Computed values

PBEsol gives RuPt (I41/amd) a calculated band gap of 0.00 eV.
HSE06 gives FePt4 (C2/m) (remark: doubtful) a volume per atom of 14.8 Å³ per atom.
HSE06 predicts that SrPbFeBiO6 (F-43m) (in the unit cell of SrPbFeNbO6) (remark: without LO-TO splitting) has a highest Γ-point phonon frequency of 821 cm⁻¹.
r²SCAN predicts that Ir5Pt3 (P4/mmm) (in the unit cell of Ir5Rh3) has a density of electronic states g(E) within roughly 0.2 eV on either side of the Fermi level of 1.139 states/eV per atom.